DFT results

Q: What does r2SCAN, Reuss's bound at 300 K give for Al₂WN₄ (R-3, #148)?
A: The Reuss bulk modulus K_R at room temperature (r2SCAN) is 171.8 GPa.

Q: What does r2SCAN give for Rb₃Bi₄O₁₂ (Im-3m, #229)?
A: The volume per atom is 15.9 A^3/atom.

Task: estimate the r2SCAN result for the (100) facet of D03 Fe₃Co (Fm-3m, #225).
Answer: surface formation energy 2.74 J m-2

Task: estimate the r2SCAN result for MgCdIn2 (P4/mmm).
Answer: 300 K resistivity of 8-nm-wide square nanowires calculated with the r²SCAN functional 17.4 μΩ-cm